Co₂PtNi₂Al₅ intermetallic (P4mm, no. 99), neutral vacancy on the Al sublattice (V_Al) (next to 4 Co and 4 Ni), 40-atom supercell, referenced to the pure elements
functional: MACE-MPA-0 (machine-learned potential)
formation energy: 2.81 eV

Mg₂Zn₃S₄Se (010) surface (Cm, no. 8), t_film = 3.9 Å
functional: HISS+SOC
theoretical band gap: 4.55 eV

Ca6SiGeN6 (R3)
functional: PET-OMAD-S (machine-learned potential)
shear modulus (Hill average): 69.64 GPa
Young's modulus (Hill average): 167.9 GPa
highest zone-centre vibration of the computed cell: 729.5 cm⁻¹
energy of mixing from Ca3GeN3 and Ca3SiN3 in the R-3 structure: -4.989 meV/atom
Poisson's ratio (Hill average): 0.205
longitudinal speed of sound in a polycrystal: 7.585 km/s

Zr8C5N3 (R-3m)
functional: DFT-PBEsol
density of states within about 0.4 eV of the Fermi level: 0.235 states/eV per atom

palladium niobium sulfide (PdNb₂S₆) (C2/m, no. 12)
functional: PET-OMat-S (machine-learned potential)
remark: doubtful: it includes the strain energy of another functional's geometry
formation energy: -0.80 eV/atom

Ba₂SiO₄ (P2₁/m, no. 11)
functional: MS-B86bl
theoretical widest gap near the Fermi level: 5.096 eV
theoretical gap between filled and empty levels: 5.096 eV

copper bismuth sulfide (CuBi₂S₄) (C2/m, no. 12)
functional: DFT-r2SCAN
volume: 22.7 Å³/atom

cadmium zinc telluride (Cd₂ZnTe₃) (P1, no. 1), Al on the Zn site (Al_Zn) (site 2 of 2), 1 of 4 replaced
functional: DFT (LDA)
remark: doubtful: it includes the strain energy of another functional's geometry
substitution energy: 0.81 eV

phi-AgIn₂, Cu on the Ag site (Cu_Ag), 1 of 8 replaced
functional: MACE-MPA-0 (machine-learned potential)
substitution energy: 0.17 eV

RuPtZnAl intermetallic (F-43m, no. 216), (110) face, t_film = 4.2 Å
functional: DFT-HSE06
remark: doubtful: it includes the strain energy of another functional's geometry
surface energy: 2.12 J/m2

KBiO2 (C2/c), (100) surface, 9.6 Å film
functional: DFT-PBEsol
ionization energy: 5.33 eV

Mg₂Ag₃In intermetallic (Cmmm, no. 65)
functional: DFT (LDA)
density of states within about 0.4 eV of the Fermi level: 0.253 states/eV per atom

lead cadmium telluride (Pb₂CdTe₃) (P-3m1, no. 164)
functional: HISS
theoretical widest gap near the Fermi level: 0.624 eV
theoretical gap between filled and empty levels: 0.624 eV

cesium iron fluoride (CsFeF₄) (P4/nmm, no. 129), Rb on the Cs site (Rb_Cs) (site 2 of 2), 1 of 4 replaced
functional: PBEsol+DMFT
remark: not the ground state
largest lasting moment of a d shell in the paramagnet: 4.800 μB
largest instantaneous moment of a d shell: 4.818 μB

yttrium aluminum nitride (YAlN₂) (Pna2₁, no. 33), (010) face, t_film = 10.5 Å
functional: optB88-vdW
remark: doubtful: it includes the strain energy of another functional's geometry
surface energy: 1.66 J/m2

Co₃Pt₂Ni₃ intermetallic (P-4m2, no. 115), neutral Pt antisite on the Co site (Pt_Co) (next to 2 Co, 6 Ni and 4 Pt), periodic cell with 32 atoms
functional: DFT-PBEsol
density of states within about 0.4 eV of the Fermi level: 1.227 states/eV per atom
spin polarisation near the Fermi level: -50.32 %
net spin moment of the cell: 30.39 μB
largest spin moment on one atom: 1.835 μB